{"compound": "hexagonal intermetallic Zr3IrCu2Al3", "space_group": "P-62m, #189", "method": "r²SCAN", "hyperbolic bandwidth [eV]": 0.00, "mean ε2 over 800–2500 nm (interband only, no Drude term)": 30}